First-principles data

Calculations on a F dopant on a N site paired with a Mg dopant on a Ga site in wurtzite gallium(III) nitride (No. 186) (lowest formation energy configuration for each q) with hybrid DFT (HSE06) (remark: not checked against measurements) yield a charge-state transition level (1−/1+) referenced to the VBM of 3.07 eV, a dε(+1/-1)/dP, referenced to the VBM of 0 meV/GPa and a pressure dependence of the (+1/-1) level depth below EC, d(EC − ET)/dP of 38 meV/GPa.